DD-PBE0 gives ZnGa2SeSTe2 (P1) (-3% biaxial strain in the (100) plane) a theoretical direct gap E_g,dir of 2.038 eV.
GW (G0W0 from r2SCAN) gives Mg2CdZnO4 (P-4m2, #115) a theoretical direct gap E_g,dir of 3.244 eV.